DFT results

DFT (PBE) predicts that a 2D form of GeSe₂ (lattice parameters set to TiSe₂ values) has a work function of 5.4 eV.

DFT (r2SCAN) predicts that a 2D form of O₂Rh (+2% equibiaxial in-plane strain) has a work function of 7.1 eV.

hybrid DFT (HSE06) gives a 2D form of C (-1.2% equibiaxial in-plane strain) (remark: doubtful) a work function of 4.2 eV.

RPBE predicts that a 2D form of S₄SnV has a work function of 6.1 eV.

DFT-LDA predicts that a 2D form of HfS₂Se₂V has a work function of 5.8 eV.

DFT (PBE) predicts that a 2D form of S₄VW (+3% equibiaxial in-plane strain) has a work function of 5.9 eV.

DFT (PBE) gives a 2D form of Mo₂S₆V (lattice parameters set to VSn₂S₆ values) a work function of 5.8 eV.

HSE03 gives a 2D form of MoSSe (remark: doubtful) a work function of 4.4 eV.

DFT (PBEsol) gives a 2D form of INV a work function of 4.2 eV.

DFT (PBE) gives a 2D form of S₃Se₃Zr₂ (-2% equibiaxial in-plane strain) (remark: doubtful) a work function of 4.9 eV.

DFT (PBEsol) predicts that a sheet of In6SSe2Te6 (on the lattice of Sb6SSe2Te6) (remark: doubtful) has a work function of 5.4 eV.

DFT (PBEsol) predicts that a 2D form of S₂Se₂SnZr (uniaxial strain of +2% parallel to the shortest primitive vector) (remark: doubtful) has a work function of 6.2 eV.

DFT (r2SCAN) gives a sheet of CrSe2 (+1% uniaxial strain in its plane, at right angles to a shortest lattice vector) a work function of 6.1 eV.

DFT (r2SCAN) predicts that a 2D form of MoReS₄ has a work function of 4.6 eV.

DFT (PBE) predicts that a 2D form of NbS₂ (+1.5% equibiaxial in-plane strain) has a work function of 6.3 eV.

rSCAN gives a 2D form of S₂Se₂TiW a work function of 5.9 eV.

DFT (PBEsol) predicts that a 2D form of Mo₃S₈Ta has a work function of 5.8 eV.

MS2 predicts that a 2D form of NbS₄W (+1.2% equibiaxial in-plane strain) has a work function of 6.1 eV.

DFT (PBEsol) gives a sheet of TaSe2 a work function of 4.7 eV.

DFT (PBEsol) predicts that a 2D form of S₂Se₂TaW (+1% equibiaxial in-plane strain) (remark: doubtful) has a work function of 5.8 eV.

MS2 gives a 2D form of HfSiTe a work function of 4.8 eV.

r2SCAN+rVV10 predicts that a sheet of Mo2ReS3Se3 (+1.5% biaxial strain in its plane) (remark: doubtful) has a work function of 4.4 eV.

r2SCAN+rVV10 gives a 2D form of AsGe₂V (remark: doubtful) a work function of 4.6 eV.

DFT (PBE) predicts that a 2D form of Se₂Te₂TiZr has a work function of 5.0 eV.